First-principles data

Task: estimate the RPA result for Mo(110) under a methylated silica monolayer that faces it with 2 metal-bound oxygens and 2 hydroxyl groups per Si8O12 cell (a model of a low-k dielectric) (remark: not checked against measurements; an idealized interface; sensitive to the k-points).
Answer: energy gained as the hydroxylated monolayer bonds to the metal and releases H2 (positive if favorable) 0.598 J/m²

Task: estimate the one-shot HSE06 on r2SCAN+rVV10 orbitals and geometries result for a freestanding Hf$_{0.5}$Zr$_{0.5}$O$_{2}$ membrane with ($\bar{1}$01) faces and 8 cation layers, derived from the monoclinic P21/c polymorph (Hf and Zr on alternate atomic planes, top and bottom surfaces each with 2 × (2 F in place of one O) per 35 Å² cell) (remark: this method missed its lab check; the k-mesh can miss a band edge).
Answer: ionisation energy I from bulk E$_{v}$ (mean of top and bottom faces) 9.94 eV

Task: estimate the r2SCAN+rVV10 result for the reaction O-H* + SiH3Cl → O-SiH3* + HCl on a-Al$_{2}$O$_{3}$ slab with 7.2 surface OH per nm² (surface cell area 1.11 nm²) (remark: this method missed its lab check on barriers; a higher saddle may lie on the way; one patch of a glass that a learned potential made; other bonds change too; the saddle may be that of another motion; the slab has a lower form).
Answer: ΔE$_{TS}$ (vs. separated reactants) -0.43 eV

Task: estimate the HSE06 result for an Ar interstitial in tetragonal zirconia (remark: a lower state may be missing; the carriers may be the host's own; this method missed its lab check on levels).
Answer: no-phonon line energy for hole trapping by the defect in charge state -1 5.38 eV, Franck–Condon relaxation energy on hole trapping by the -1 charge state 0.45 eV, average phonon energy for hole capture in charge state -1 75 meV, lower limit of the Huang-Rhys parameter for hole capture at q = -1 6.0, classical barrier ΔE$_{b}$ for non-radiative hole capture in the -1 charge state 13.51 eV and emission peak energy for radiative hole capture in charge state -1 4.93 eV

Q: What does optB88-vdW//rev-vdW-DF2 give for SiH$_{2}$ surface species on a CoSi$_{2}$(111) slab with silicon termination (remark: the same calculation in rev-vdW-DF2 missed its lab check)?
A: The formation energy relative to SiH$_{4}$(g) and H$_{2}$(g) is -0.68 eV.

Q: What does r2SCAN give for an O atom (bonded to 2 In and 2 Zn; 3.51 Å from the defect) at an O vacancy (charge +2; the missing O was bonded to 2 In and 2 Zn; nearest metals Zn at 2.4 Å, In at 2.4 Å, In at 2.4 Å, Zn at 2.9 Å and Zn at 3.4 Å) in a-In–Ga–Zn–O with cation ratio In:Ga:Zn = 1:1:4 (remark: not checked against measurements; a learned potential made the glass; without the cell's charged background, about 0.2 eV higher per unit of positive charge; with the core hole its sign may differ)?
A: The initial-state oxygen 1s core-electron binding energy minus its mean value in the film without defects is 0.28 eV and the initial-state O 1s core-level binding energy shift relative to the same atom in the defect-free structure is 0.31 eV.

Task: estimate the optB88-vdW//r2SCAN+rVV10 result for (2,4-dimethylpentadienyl)(ethylcyclopentadienyl)ruthenium adsorbed on a full inhibitor layer of butylphosphonic acid (bound by BuPO3H2 + OH* → PC4H10O3* + H2O; 0.7 per nm²) on methylated a-SiO$_{2}$ slab modeling SiOCH, bearing 2.8 Si-CH$_{3}$ groups and 1.4 OH groups per nm² (surface cell area 1.45 nm²) (remark: not checked against measurements; one patch of a glass that a learned potential made; the slab may have a lower form).
Answer: E$_{ads}$ of the molecule (negative = bound) -1.13 eV

Q: What does HISS give for N on O's site next to interstitial H in monoclinic HfO2 (P21/c) (on the O site with 3 Hf neighbours at a mean 2.08 Å, net spin 1 μB at charge +3 and 0 μB at charge +2, in a metastable form at charge +2) (remark: one charge is never the lowest (negative U); it has rearranged away from the named sites; the pair isn't bound at some charges; such values missed their lab check)?
A: The Franck–Condon shift d$_{FC}$ in charge state +3, from the geometry of charge state +2 is 1.78 eV, the Huang–Rhys factor on the q = +3 potential energy surface, starting from the q = +2 structure is 66, the ħΩ (charge +3, +3/+2 configuration coordinate) is 24 meV, the Franck–Condon shift d$_{FC}$ in charge state +2, from the geometry of charge state +3 is 1.36 eV, the Huang–Rhys factor on the q = +2 potential energy surface, starting from the q = +3 structure is 48 and the ħΩ (charge +2, +3/+2 configuration coordinate) is 24 meV.

Q: What does PBE0-D3(BJ)//ωB97X-D3(BJ) give for the gas-phase ion-pair process e⁻ + IrH(PF$_{3}$) → IrH⁺ + PF$_{3}$⁻ + e⁻ (remark: not checked against measurements; includes a large, rough spin-orbit shift)?
A: The 0 K thermochemical threshold energy is 11.32 eV.

Task: estimate the PBEsol result for monoclinic Hf$_{0.5}$Zr$_{0.5}$O$_{2}$ of space group P21/c doped with La (6.25% of cation sites) and Ga (6.25% of cation sites), compensated by vacancies on 3.12% of O sites (zero external stress, random alloy modelled by one Hf$_{14}$Zr$_{14}$La$_{2}$Ga$_{2}$O$_{62}$ SQS) (remark: not checked against measurements).
Answer: total energy difference with respect to the polar Pca2_1 polymorph -28.7 meV per formula unit

Task: estimate the HSE06 + transition-state theory with a kT/h prefactor result for regular network In-O bond near the interface of a-In$_{3}$GaZn$_{2}$O$_{8}$ with an a-HfO$_{2}$ overlayer (2.3 Å into the amorphous In3GaZn2O8 from interface 1, total charge 0, reaction: among the atoms of In-O + HF, a step that breaks O-H and forms O-H) (remark: one path at one site in one model; a more direct path may be much lower; not checked against measurements).
Answer: decadic logarithm of the forward rate constant in 1/s, corrected for zero-point energy, at 125 °C -5.3, decadic logarithm of the forward rate constant in 1/s, corrected for zero-point energy, at 400 °C 2.3, log10 k_−1 (k_−1 in s⁻¹, reverse step, ZPE-corrected) at 125 °C 0.1 and log10 k_−1 (k_−1 in s⁻¹, reverse step, ZPE-corrected) at 400 °C 5.6

Task: estimate the ωB97X-D3(BJ) result for the gas-phase oxidative addition IrCl(CO)3 + Si2H6 → Ir(SiH3)2Cl(CO)3.
Answer: entropy of activation at 298 K with respect to the free reactants (singlet channel, 1 bar standard state) -167.6 J/(mol K) and ZPE contribution to ΔH‡ relative to the separated reactants on the singlet surface 5.4 kJ mol⁻¹